Calculated properties

Crystal	Case	Theory	Remark	Quadrupole coupling C_Q of ¹⁷O [MHz]
amorphous form of Ga2O3	O atom (bonded to 3 Ga; 2.67 Å from the defect) at an O vacancy with one H 2.4 Å away (charge -1; as H on metal; the missing O was bonded to 4 Ga; the metals nearest to the vacant site are Ga at 1.2 Å, Ga at 1.5 Å, Ga at 3.2 Å, Ga at 3.4 Å and Ga at 3.4 Å)	HSE06 on r2SCAN geometries	such values missed their lab check; a learned potential made the glass; metals trap two of the electrons	7.58
amorphous indium gallium oxide with an atomic In:Ga ratio of 1:5	O atom (bonded to 1 In and 2 Ga at 1.81 to 2.31 Å), defect-free, quenched sample 6	r2SCAN with semicore states	such values missed their lab check; a learned potential made the glass	4.92